Simulation summary

[PBEsol] RbBeP in P-6m2: average electron effective mass = 0.30 m_0
[HSE06] Sc₃Gd₃TeO₁₂ in R3, rhombohedral: average electron effective mass = 0.82 m_0
[TASK] AuNa₃O in Pm3̄m, cubic: average electron effective mass = 0.36 m_0
[r2SCAN] Al₆GaBN₈ in F4̄3m, cubic: average electron effective mass = 0.43 m_0
[r2SCAN] SbPO₅ in P4/nmm, tetragonal: average electron effective mass = 0.34 m_0
[r2SCAN+D3(BJ)] In3Ga3Se2STe3 in P1: average electron effective mass = 0.23 m_0
[r2SCAN+D3(BJ)-ATM] BaHSI in P6₃mc, hexagonal: average electron effective mass = 0.74 m_0
[r2SCAN] Rb2ScInI2Br4 in P-1 (remark: doubtful): average electron effective mass = 1.18 m_0
[HSE06] BeZnSi2P4 in I-4: average electron effective mass = 0.38 m_0
[SOGGA] Nb₂SrO₆ in C2/m, monoclinic: average electron effective mass = 1.07 m_0
[PBEsol] Na2InGaH4 in Amm2: average electron effective mass = 0.12 m_0
[PBEsol] PbBaTe₂ in R3̄m, rhombohedral: average electron effective mass = 0.20 m_0